We ran DFT-PBEsol on Pca21 HfO2 with Se replacing 3.12% of the anions (crossing pathway (O through the cation planes, via Pbcm), uniform ferroelectric switching in a Hf32O62Se2 supercell at zero stress) (remark: the same calculation in r2SCAN+rVV10 missed its lab check; real films switch at far lower fields) and found that its E_c,int from the path's maximum slope, forward direction is 13.3 MV/cm and its intrinsic coercive field from the maximum slope of the switching path, backward is 13.3 MV/cm.